DFT (PBEsol) predicts that Sn$_2$Cu$_3$Ag$_3$ (space group Pm) ((001) biaxial strain, ε = -2%) has a theoretical band gap of 0.00 eV.

DFT (PBEsol) gives Sc$_2$BeP$_2$S (space group P$\bar{6}$m2) (under 6 GPa pressure) a theoretical band gap of 0.00 eV.

When CdS (P63mc) is measured, the band gap is 2.4 eV (295 K). hybrid DFT (HSE06) gives wurtzite cadmium sulfide a theoretical band gap of 2.28 eV.

hybrid DFT (HSE06) gives a 2D slab of TiZrHfSe$_6$ (both in-plane lattice constants changed by +1.5%) a theoretical band gap of 0.95 eV.

DFT (r2SCAN) gives a 2D slab of boron antimonide a theoretical band gap of 0.00 eV.

PBE+D3(BJ) gives In3GaSe3S (space group P3m1) (+1% biaxial strain in the (0001) plane, other dimensions held) a theoretical band gap of 0.30 eV.

DFT (PBEsol) gives Mo$_2$CrTaN$_4$ (space group P$\bar{6}$m2) (-2.25% strain along the [11$\bar{2}$0] axis, no transverse cell relaxation) a theoretical band gap of 0.00 eV.

HSEsol predicts that Sr3HfTi2O9 (space group P4/mmm) (at 2.5 GPa) has a theoretical band gap of 3.25 eV.

HSE06@PBE gives AgK$_5$Se$_3$ (space group P$\bar{6}$2m) ((0001) biaxial strain, ε = +1.5%) a theoretical band gap of 1.87 eV.

hybrid DFT (HSE06) predicts that Hg$_2$TeS (space group Fmmm) has a theoretical band gap of 0.00 eV.

HSE06@PBE predicts that AlGa$_2$As$_3$ (space group Cm) has a theoretical band gap of 1.50 eV.

DFT (r2SCAN) gives WTeS$_6$ (space group R$\bar{3}$) a theoretical band gap of 0.00 eV.

hybrid DFT (HSE06) predicts that Sn$_3$TiS$_8$ (space group R$\bar{3}$m) (+3% strain along the [11$\bar{2}$0] axis, no transverse cell relaxation) has a theoretical band gap of 1.21 eV.

DFT (PBE) predicts that NbOTe (space group Pmn21) has a theoretical band gap of 0.00 eV.

GW (G₀W₀@PBE) predicts that YGaN2 (space group P-4m2) (+1.5% uniaxial strain along [001]) has a theoretical band gap of 1.06 eV.

HSE06@PBE gives Al$_5$InSb$_6$ (space group C222) (+3.6% strain along the [100] axis, no transverse cell relaxation) a theoretical band gap of 1.48 eV.